DFT results

| crystal | case | theory | remark | result |
|---|---|---|---|---|
| W(110)/w-Al$_{0.67}$Sc$_{0.33}$N(0001)/W(110) capacitor in short circuit | 8 cation planes thick, ordered alloy with zigzag chains of the rarer cation, bcc W strained to fit the film, abrupt single-domain model, with 1/3 N added for each outermost cation at its top interface, polarized away from the top interface | r2SCAN+rVV10 | not checked against measurements | E$_{⊥}$ in the film (normal to the film plane, negative if opposing P) 1.4 MV/cm |
| zinc-blende gallium(III) phosphide | gallium-site gold (Au$_{Ga}$), charge +1, spin 3/2, about Td symmetry, nucleus: P with 3 Ga at 2.36 to 2.37 Å and 1 Au at 2.42 Å, 2.42 Å from the atom with the most spin, mean of 4 alike | PBEsol on HSE06 geometries | the ground state is unsure; a mean over unlike nuclei or directions; not a gapped ground state in this method | Voronoi atomic spin population ρ 0.266 electrons |
| (100) surface of TiN, initially bare, with 5.6 hydrogen atoms added per square nanometer | recoil ejection of TiH from the surface, kick along the outward normal to the group TiH as a whole, which has 4 Ti-N and 1 Ti-H bonds to the surface and whose Ti lies 2.19 Å below the highest atom, 0.71 nm² cell at 0 K, one trajectory after a recoil of 8.847 eV | r2SCAN molecular dynamics | - | surface-normal KE of TiH at 8.8 fs 8.00 eV; surface-normal KE of TiH at 18.97 fs 6.27 eV; surface-normal KE of TiH at 29.24 fs 4.59 eV; surface-normal KE of TiH at 42.74 fs 2.90 eV; surface-normal KE of TiH at 59.24 fs 1.84 eV; surface-normal KE of TiH at 78.74 fs 1.30 eV |
| the reaction Si2H6* + Br* → SiH3SiH2* + HBr* on Si-terminated TaSi2(10-12) precovered with 7.9 Br per nm² | 1.53 nm² cell | RPBE//rev-vdW-DF2 | the surface itself rearranges; it may split as it lands; the layer rearranges into a higher form than its reference, and a lower one may exist; an adsorbed state may be short-lived; the layer has a lower arrangement that the search missed; the barrier may be too high, as the path starts above the reactants' lowest state; may include a further rebuilding of the surface | activation barrier from reactants adsorbed at infinite separation 2.34 eV |
| adsorbed Ta(N(CH$_{3}$)$_{2}$)5(NH$_{3}$) → adsorbed Ta(N(CH$_{3}$)$_{2}$)5(NH$_{2}$) + adsorbed H on an N-terminated ε-TaN(10-11) slab | - | harmonic transition-state theory on optB88-vdW//rev-vdW-DF2 | the same calculation in rev-vdW-DF2 missed its lab check on barriers; further bonds break past the saddle | log10 of the forward rate coefficient in s⁻¹ at 200 °C 4.6; log10 of the forward rate coefficient in s⁻¹ at 300 °C 6.0; log10 of the forward rate coefficient in s⁻¹ at 400 °C 7.0; log10 of the backward rate constant in site⁻¹ s⁻¹ at 300 °C and unit coverages -9.5 |
| reaction Mo(CH2CHCH2)Cp(CO)2* → Mo(CH2CHCH2)(CO)2* + (Cp)* on Mo(321) precovered with 6.6 CO per nm² | 1.67 nm² cell | harmonic transition-state theory on RPBE//rev-vdW-DF2 | the barrier may be far too high, as the path may not begin at the reactant's lowest pose; the path may rise further; any barrier to entering the layer is left out; only an estimate, as no saddle converged; may be too fast, as any rise to the separated fragments isn't counted | log10 of the probability of reaction per impinging gas molecule at 300 °C, provided the layer does not block it -29.2 |
| amorphous In-Ga-Zn oxide (In:Ga:Zn = 3:2:1) | In atom (bonded to 6 O at 2.10 to 2.57 Å), defect-free, quenched sample 8 | HSE06 on r2SCAN geometries | such values missed their lab check, which had only other elements; a learned potential made the glass | C_Q(¹¹⁵In) 272 MHz |
| beta-trisilicon tetranitride | phosphorus-titanium pair (P$_{Si}$–Ti$_{Si}$), charge 0, spin 1/2, about C1 symmetry, nucleus: Ti with 4 N at 1.91 to 1.98 Å, part of the defect and with the most spin | PBEsol on HSE06 geometries | transition-metal guests' couplings missed their lab check; much of the isotropic part may be the PAW potential's error; the orbital term is left out, and may be large | isotropic HFCC of titanium-47 20.1 MHz |